## gaseous In(SH)2, name: bis(sulfanyl)indium
binary-encounter-Bethe (BEB) theory on G0W0 levels//ωB97X-D3(BJ) results
remark: not checked against measurements
Maxwellian EII rate coefficient at kT_e = 2 eV: 7.5e-16 m³/s
Maxwellian EII rate coefficient at kT_e = 3 eV: 4.9e-15 m³/s
Maxwellian EII rate coefficient at kT_e = 5 eV: 2.6e-14 m³/s
Maxwellian EII rate coefficient at kT_e = 10 eV: 1.1e-13 m³/s

## gaseous C3F3, name: trifluoropropargyl radical
binary-encounter-Bethe (BEB) theory on G0W0 levels//ωB97X-D3(BJ) results
remark: not checked against measurements
Maxwellian EII rate coefficient at kT_e = 2 eV: 1.2e-16 m³/s
Maxwellian EII rate coefficient at kT_e = 3 eV: 1e-15 m³/s
Maxwellian EII rate coefficient at kT_e = 5 eV: 7.4e-15 m³/s
Maxwellian EII rate coefficient at kT_e = 10 eV: 4.4e-14 m³/s

## gaseous Mo(NtBu)H2, name: (tert-butylimido)dihydridomolybdenum
binary-encounter-Bethe (BEB) theory on G0W0 levels//ωB97X-D3(BJ) results
remark: not checked against measurements
Maxwellian EII rate coefficient at kT_e = 2 eV: 7.2e-16 m³/s
Maxwellian EII rate coefficient at kT_e = 3 eV: 5.2e-15 m³/s
Maxwellian EII rate coefficient at kT_e = 5 eV: 3.1e-14 m³/s
Maxwellian EII rate coefficient at kT_e = 10 eV: 1.5e-13 m³/s

## gaseous SiCl(OMe)3, name: chlorotrimethoxysilane
binary-encounter-Bethe (BEB) theory on G0W0 levels//ωB97X-D3(BJ) results
remark: not checked against measurements
Maxwellian EII rate coefficient at kT_e = 2 eV: 2.5e-16 m³/s
Maxwellian EII rate coefficient at kT_e = 3 eV: 2.6e-15 m³/s
Maxwellian EII rate coefficient at kT_e = 5 eV: 2e-14 m³/s
Maxwellian EII rate coefficient at kT_e = 10 eV: 1.2e-13 m³/s

## gaseous Ga(iPr), name: isopropylgallium
binary-encounter-Bethe (BEB) theory on G0W0 levels//ωB97X-D3(BJ) results
remark: not checked against measurements
Maxwellian EII rate coefficient at kT_e = 2 eV: 8.2e-16 m³/s
Maxwellian EII rate coefficient at kT_e = 3 eV: 4.6e-15 m³/s
Maxwellian EII rate coefficient at kT_e = 5 eV: 2.3e-14 m³/s
Maxwellian EII rate coefficient at kT_e = 10 eV: 1e-13 m³/s

## gaseous CoCl(CO), name: carbonylchlorocobalt
binary-encounter-Bethe (BEB) theory on G0W0 levels//ωB97X-D3(BJ) results
remark: not checked against measurements
Maxwellian EII rate coefficient at kT_e = 2 eV: 2.7e-16 m³/s
Maxwellian EII rate coefficient at kT_e = 3 eV: 2.1e-15 m³/s
Maxwellian EII rate coefficient at kT_e = 5 eV: 1.3e-14 m³/s
Maxwellian EII rate coefficient at kT_e = 10 eV: 6.4e-14 m³/s

## gaseous N2H4, name: hydrazine
binary-encounter-Bethe (BEB) theory on G0W0 levels//ωB97X-D3(BJ) results
remark: not checked against measurements
Maxwellian EII rate coefficient at kT_e = 2 eV: 1.5e-16 m³/s
Maxwellian EII rate coefficient at kT_e = 3 eV: 1.2e-15 m³/s
Maxwellian EII rate coefficient at kT_e = 5 eV: 7.4e-15 m³/s
Maxwellian EII rate coefficient at kT_e = 10 eV: 3.8e-14 m³/s

## gaseous Ga(NH3), name: amminegallium
binary-encounter-Bethe (BEB) theory on G0W0 levels//ωB97X-D3(BJ) results
remark: not checked against measurements
Maxwellian EII rate coefficient at kT_e = 2 eV: 3.8e-15 m³/s
Maxwellian EII rate coefficient at kT_e = 3 eV: 1.2e-14 m³/s
Maxwellian EII rate coefficient at kT_e = 5 eV: 3.5e-14 m³/s
Maxwellian EII rate coefficient at kT_e = 10 eV: 9.7e-14 m³/s

## gaseous Ni(dmap), name: (1-dimethylamino-2-propoxo)nickel
binary-encounter-Bethe (BEB) theory on G0W0 levels//ωB97X-D3(BJ) results
remark: not checked against measurements
Maxwellian EII rate coefficient at kT_e = 2 eV: 1.1e-15 m³/s
Maxwellian EII rate coefficient at kT_e = 3 eV: 6.6e-15 m³/s
Maxwellian EII rate coefficient at kT_e = 5 eV: 3.5e-14 m³/s
Maxwellian EII rate coefficient at kT_e = 10 eV: 1.6e-13 m³/s

## gaseous LaOF, name: fluorooxolanthanum
binary-encounter-Bethe (BEB) theory on G0W0 levels//ωB97X-D3(BJ) results
remark: not checked against measurements
Maxwellian EII rate coefficient at kT_e = 2 eV: 4.9e-16 m³/s
Maxwellian EII rate coefficient at kT_e = 3 eV: 3.1e-15 m³/s
Maxwellian EII rate coefficient at kT_e = 5 eV: 1.6e-14 m³/s
Maxwellian EII rate coefficient at kT_e = 10 eV: 7.1e-14 m³/s

## gaseous c-C6H12, name: cyclohexane
binary-encounter-Bethe (BEB) theory on G0W0 levels//ωB97X-D3(BJ) results
remark: not checked against measurements
Maxwellian EII rate coefficient at kT_e = 2 eV: 2.8e-16 m³/s
Maxwellian EII rate coefficient at kT_e = 3 eV: 2.8e-15 m³/s
Maxwellian EII rate coefficient at kT_e = 5 eV: 2e-14 m³/s
Maxwellian EII rate coefficient at kT_e = 10 eV: 1.1e-13 m³/s

## gaseous RuH3, name: ruthenium trihydride
binary-encounter-Bethe (BEB) theory on G0W0 levels//ωB97X-D3(BJ) results
remark: not checked against measurements
Maxwellian EII rate coefficient at kT_e = 2 eV: 4.1e-16 m³/s
Maxwellian EII rate coefficient at kT_e = 3 eV: 2.9e-15 m³/s
Maxwellian EII rate coefficient at kT_e = 5 eV: 1.6e-14 m³/s
Maxwellian EII rate coefficient at kT_e = 10 eV: 7e-14 m³/s

## gaseous CH2, name: methylene
binary-encounter-Bethe (BEB) theory on G0W0 levels//ωB97X-D3(BJ) results
remark: not checked against measurements
Maxwellian EII rate coefficient at kT_e = 2 eV: 7.1e-17 m³/s
Maxwellian EII rate coefficient at kT_e = 3 eV: 5.9e-16 m³/s
Maxwellian EII rate coefficient at kT_e = 5 eV: 3.9e-15 m³/s
Maxwellian EII rate coefficient at kT_e = 10 eV: 2e-14 m³/s

## gaseous SeCl(NHtBu), name: (tert-butylamido)chloroselenium
binary-encounter-Bethe (BEB) theory on G0W0 levels//ωB97X-D3(BJ) results
remark: not checked against measurements
Maxwellian EII rate coefficient at kT_e = 2 eV: 6.6e-16 m³/s
Maxwellian EII rate coefficient at kT_e = 3 eV: 5e-15 m³/s
Maxwellian EII rate coefficient at kT_e = 5 eV: 3.1e-14 m³/s
Maxwellian EII rate coefficient at kT_e = 10 eV: 1.6e-13 m³/s

## gaseous Ir(Me-amd), name: (N,N'-dimethylacetamidinato)iridium
binary-encounter-Bethe (BEB) theory on G0W0 levels//ωB97X-D3(BJ) results
remark: not checked against measurements
Maxwellian EII rate coefficient at kT_e = 2 eV: 4.2e-15 m³/s
Maxwellian EII rate coefficient at kT_e = 3 eV: 1.8e-14 m³/s
Maxwellian EII rate coefficient at kT_e = 5 eV: 6.8e-14 m³/s
Maxwellian EII rate coefficient at kT_e = 10 eV: 2.5e-13 m³/s

## gaseous TiCpF2, name: (cyclopentadienyl)difluorotitanium
binary-encounter-Bethe (BEB) theory on Hartree-Fock orbitals with an ωB97M-V threshold results
remark: not checked against measurements
Maxwellian EII rate coefficient at kT_e = 2 eV: 3.7e-16 m³/s
Maxwellian EII rate coefficient at kT_e = 3 eV: 2.6e-15 m³/s
Maxwellian EII rate coefficient at kT_e = 5 eV: 1.7e-14 m³/s